First-principles data

## TaC (Fm-3m), randomly placed S atoms on C sites, 12.0 per 100 lattice sites, or 24% of the C sites, atoms at rest, averaged over directions
r2SCAN + Kubo-Greenwood on PBEsol geometries results
remark: not checked against measurements
electrical resistivity in the T → 0 limit: 99.7 uOhm cm
ρ_res/c (c = defect concentration): 8.3 μΩ cm per % of sites

## tungsten silicide (WSi2) (#139), carbon atoms randomly occupying silicon lattice sites, c = 12.2/100 per lattice site, or 18% relative to Si sites only, static ions, directional average
PBEsol + Kubo-Greenwood results
remark: not checked against measurements; the host has few or slow carriers, so it may be off severalfold; the lattice partly rebuilt itself on relaxing; a cell changed shape, which a film might not allow; some light atoms bonded to each other
electrical resistivity in the T → 0 limit: 165 uOhm cm
ρ_res/c (c = defect concentration): 14 μΩ cm per % of sites

## titanium monocarbide (TiC) (#225), oxygen atoms randomly occupying carbon lattice sites, c = 2.9/100 per lattice site, or 6% relative to C sites only, static ions, directional average
PBEsol + Kubo-Greenwood results
remark: not checked against measurements; over 15% unsure, as the sampled cells differ; the extrapolation to zero broadening is over 20% unsure; may be somewhat high, as the method gives the perfect crystal a resistivity too
electrical resistivity in the T → 0 limit: 39.5 uOhm cm
ρ_res/c (c = defect concentration): 14 μΩ cm per % of sites

## Ni5Al3 (Cmmm), antisite disorder, long-range order parameter 0.00, where 1 is ordered and 0 random, atoms at rest, averaged over directions
PBEsol + Kubo-Greenwood results
remark: not checked against measurements; a cell changed shape, which a film might not allow
electrical resistivity in the T → 0 limit: 62.0 uOhm cm

## Al3Lu with an amorphous structure, quenched from the liquid, stationary atoms
r2SCAN + Kubo-Greenwood on PBEsol geometries results
remark: this method missed its lab check on glasses; a learned potential made the glass
residual (temperature-independent) part of the resistivity: 110 uOhm cm

## NiSi2 (Fm-3m), randomly placed Ni atoms on Si sites, 5.8 per 100 lattice sites, or 9% of the Si sites, atoms at rest, averaged over directions
PBEsol + Kubo-Greenwood results
remark: not checked against measurements; over 15% unsure, as the sampled cells differ
electrical resistivity in the T → 0 limit: 53.1 uOhm cm
ρ_res/c (c = defect concentration): 9.2 μΩ cm per % of sites

## dipalladium silicide (Pd2Si) (#189), silicon atoms randomly occupying palladium lattice sites, c = 5.8/100 per lattice site, or 9% relative to Pd sites only, static ions, directional average
LDA + Kubo-Greenwood on PBEsol geometries results
remark: not checked against measurements; part may come from the host's own distortion; many defects may have changed form on relaxing; a cell changed shape, which a film might not allow
electrical resistivity in the T → 0 limit: 133 uOhm cm
ρ_res/c (c = defect concentration): 23 μΩ cm per % of sites

## Al3Hf (#139), disorder due to antisite defects, tetragonal D0_22, chemical long-range order 0.75 (ordered: 1, random: 0), frozen lattice, mean over directions
PBEsol + Kubo-Greenwood results
remark: not checked against measurements; spin-orbit coupling, which is left out, would probably raise it
electrical resistivity in the T → 0 limit: 132 uOhm cm

## rhodium monosilicide (RhSi) (#62), disorder due to antisite defects, degree of long-range order η = 0.90, 1 for perfect order, 0 for a random alloy, no lattice vibrations, isotropic average
r2SCAN + Kubo-Greenwood on PBEsol geometries results
remark: not checked against measurements; the host has few or slow carriers, so it may be off severalfold; a cell changed shape, which a film might not allow
electrical resistivity in the T → 0 limit: 250 uOhm cm

## tantalum mononitride (TaN) (#187), hydrogen atoms randomly occupying nitrogen lattice sites, c = 5.9/100 per lattice site, or 12% relative to N sites only, static ions, directional average
r2SCAN + Kubo-Greenwood on PBEsol geometries results
remark: not checked against measurements; over 15% unsure, as the sampled cells differ; unreliable and perhaps mostly an artifact, as the method gives even the perfect crystal a sizable resistivity; the host has few or slow carriers, so it may be off severalfold
electrical resistivity in the T → 0 limit: 715 uOhm cm
ρ_res/c (c = defect concentration): 120 μΩ cm per % of sites

## IrAl (#221), vacancies created by randomly removing Ir atoms, c = 6.1/100 per lattice site, or 12% relative to Ir sites only, static ions, directional average
PBEsol + Kubo-Greenwood results
remark: not checked against measurements; over 15% unsure, as the sampled cells differ; spin-orbit coupling, which is left out, would probably raise it
electrical resistivity in the T → 0 limit: 75.8 uOhm cm
ρ_res/c (c = defect concentration): 12 μΩ cm per % of sites

## titanium mononitride (TiN) (#225), oxygen atoms randomly occupying nitrogen lattice sites, c = 2.9/100 per lattice site, or 6% relative to N sites only, static ions, directional average
LDA + Kubo-Greenwood on PBEsol geometries results
remark: not checked against measurements
electrical resistivity in the T → 0 limit: 13.6 uOhm cm
ρ_res/c (c = defect concentration): 4.7 μΩ cm per % of sites

## cobalt disilicide (CoSi2) (#225), boron atoms randomly occupying silicon lattice sites, c = 5.8/100 per lattice site, or 9% relative to Si sites only, static ions, directional average
PBEsol + Kubo-Greenwood results
remark: not checked against measurements; many defects may have changed form on relaxing
electrical resistivity in the T → 0 limit: 134 uOhm cm
ρ_res/c (c = defect concentration): 23 μΩ cm per % of sites

## PtAl (#198), aluminum atoms randomly occupying platinum lattice sites, c = 6.2/100 per lattice site, or 12% relative to Pt sites only, static ions, directional average
r2SCAN + Kubo-Greenwood on PBEsol geometries results
remark: not checked against measurements; the host has few or slow carriers, so it may be off severalfold
electrical resistivity in the T → 0 limit: 130 uOhm cm
ρ_res/c (c = defect concentration): 21 μΩ cm per % of sites

## metallic rhodium (Rh) (#225), phosphorus atoms randomly occupying rhodium lattice sites, 5.8 defects per 100 lattice sites, static lattice, directionally averaged
r2SCAN + Kubo-Greenwood on PBEsol geometries results
remark: not checked against measurements
electrical resistivity in the T → 0 limit: 24.4 uOhm cm
ρ_res/c (c = defect concentration): 4.2 μΩ cm per % of sites

## iridium (Ir) (#225), nitrogen atoms inserted at random interstitial positions, 12.0 defects per 100 lattice sites, static lattice, directionally averaged
PBEsol + Kubo-Greenwood results
remark: not checked against measurements
electrical resistivity in the T → 0 limit: 46.7 uOhm cm
ρ_res/c (c = defect concentration): 3.9 μΩ cm per % of sites

## Mo3Al (#223), aluminum atoms randomly occupying molybdenum lattice sites, c = 3.1/100 per lattice site, or 4% relative to Mo sites only, static ions, directional average
PBEsol + Kubo-Greenwood results
remark: not checked against measurements
electrical resistivity in the T → 0 limit: 105 uOhm cm
ρ_res/c (c = defect concentration): 34 μΩ cm per % of sites

## Al3Sc (Pm-3m), randomly placed interstitial C atoms, 5.8 per 100 lattice sites, atoms at rest, averaged over directions
LDA + Kubo-Greenwood on PBEsol geometries results
remark: not checked against measurements
electrical resistivity in the T → 0 limit: 70.6 uOhm cm
ρ_res/c (c = defect concentration): 12 μΩ cm per % of sites

## wolfram (W) (#229), carbon atoms inserted at random interstitial positions, 12.0 defects per 100 lattice sites, static lattice, directionally averaged
r2SCAN + Kubo-Greenwood on PBEsol geometries results
remark: not checked against measurements; spin-orbit coupling, which is left out, would probably raise it
electrical resistivity in the T → 0 limit: 64.4 uOhm cm
ρ_res/c (c = defect concentration): 5.4 μΩ cm per % of sites

## Ru2Al3 (#139), oxygen atoms inserted at random interstitial positions, 3.0 defects per 100 lattice sites, static lattice, directionally averaged
r2SCAN + Kubo-Greenwood on PBEsol geometries results
remark: not checked against measurements; the extrapolation to zero broadening is over 20% unsure
electrical resistivity in the T → 0 limit: 45.6 uOhm cm
ρ_res/c (c = defect concentration): 15 μΩ cm per % of sites

## titanium monosilicide (TiSi) (#62), oxygen atoms inserted at random interstitial positions, 3.1 defects per 100 lattice sites, static lattice, directionally averaged
LDA + Kubo-Greenwood on PBEsol geometries results
remark: not checked against measurements; may be somewhat high, as the method gives the perfect crystal a resistivity too; the host has few or slow carriers, so it may be off severalfold
electrical resistivity in the T → 0 limit: 128 uOhm cm
ρ_res/c (c = defect concentration): 41 μΩ cm per % of sites

## nickel monosilicide (NiSi) (#62), carbon atoms inserted at random interstitial positions, 12.0 for every 100 sites of the host lattice, starting from the site picked by a DFT search, stationary atoms, mean over transport directions
r2SCAN + Kubo-Greenwood on PBEsol geometries results
remark: not checked against measurements; the interstitials may not be on their most stable site; another site could change it twofold or more; a cell changed shape, which a film might not allow; not fully relaxed
electrical resistivity in the T → 0 limit: 199 uOhm cm
ρ_res/c (c = defect concentration): 17 μΩ cm per % of sites

## nickel monoaluminide (NiAl) (#221), carbon atoms inserted at random interstitial positions, 2.8 for every 100 sites of the host lattice, starting from the site picked by a DFT search, stationary atoms, mean over transport directions
LDA + Kubo-Greenwood on PBEsol geometries results
remark: not checked against measurements; the interstitials may not be on their most stable site; another site could change it twofold or more; many interstitials left their starting site
electrical resistivity in the T → 0 limit: 28.2 uOhm cm
ρ_res/c (c = defect concentration): 10 μΩ cm per % of sites

## AuAl2 with an amorphous structure, quenched from the liquid, stationary atoms
PBEsol + Kubo-Greenwood results
remark: the same calculation in r2SCAN missed its lab check on glasses; a learned potential made the glass
residual (temperature-independent) part of the resistivity: 73.9 uOhm cm

## amorphous Ta45Si30N25, melt-quenched, atoms at rest
r2SCAN + Kubo-Greenwood on PBEsol geometries results
remark: this method missed its lab check on glasses; a learned potential made the glass
residual (temperature-independent) part of the resistivity: 228 uOhm cm

## Mo50Al50 with an amorphous structure, quenched from the liquid, stationary atoms
LDA + Kubo-Greenwood on PBEsol geometries results
remark: the same calculation in r2SCAN missed its lab check on glasses; a learned potential made the glass
residual (temperature-independent) part of the resistivity: 180 uOhm cm

## Cu3Al (#59), aluminum atoms randomly occupying copper lattice sites, c = 6.2/100 per lattice site, or 8% relative to Cu sites only, static ions, directional average
LDA + Kubo-Greenwood on PBEsol geometries results
remark: not checked against measurements
electrical resistivity in the T → 0 limit: 9.9 uOhm cm
ρ_res/c (c = defect concentration): 1.6 μΩ cm per % of sites

## W2N (I41/amd), randomly placed Cl atoms on N sites, 3.1 per 100 lattice sites, or 9% of the N sites, atoms at rest, averaged over directions
r2SCAN + Kubo-Greenwood on PBEsol geometries results
remark: not checked against measurements; a cell changed shape, which a film might not allow
electrical resistivity in the T → 0 limit: 92.6 uOhm cm
ρ_res/c (c = defect concentration): 30 μΩ cm per % of sites

## cobalt metal (Co) (#194), nitrogen atoms inserted at random interstitial positions, defect-to-lattice-site ratio 6.2:100, initial spin moments aligned parallel, no thermal displacements, directional average, majority and minority spin channels as parallel resistors
PBEsol + Kubo-Greenwood results
remark: not checked against measurements; spin mixing could raise it; functionals differ widely on it
electrical resistivity in the T → 0 limit: 45.9 uOhm cm
ρ_res/c (c = defect concentration): 7.3 μΩ cm per % of sites

## iridium monosilicide (IrSi) (#62), silicon atoms randomly occupying iridium lattice sites, c = 3.0/100 per lattice site, or 6% relative to Ir sites only, static ions, directional average
PBEsol + Kubo-Greenwood results
remark: not checked against measurements; part may come from the host's own distortion; a cell changed shape, which a film might not allow
electrical resistivity in the T → 0 limit: 137 uOhm cm
ρ_res/c (c = defect concentration): 46 μΩ cm per % of sites

## NbSi2 with an amorphous structure, quenched from the liquid, stationary atoms
r2SCAN + Kubo-Greenwood on PBEsol geometries results
remark: this method missed its lab check on glasses; such Si-rich glasses come out far too low; a learned potential made the glass
residual (temperature-independent) part of the resistivity: 210 uOhm cm

## trinickel silicide (Ni3Si) (#221), vacancies created by randomly removing Ni atoms, c = 5.8/100 per lattice site, or 8% relative to Ni sites only, static ions, directional average
r2SCAN + Kubo-Greenwood on PBEsol geometries results
remark: not checked against measurements; the extrapolation to zero broadening is over 20% unsure; may be somewhat high, as the method gives the perfect crystal a resistivity too; the host has few or slow carriers, so it may be off severalfold
electrical resistivity in the T → 0 limit: 184 uOhm cm
ρ_res/c (c = defect concentration): 32 μΩ cm per % of sites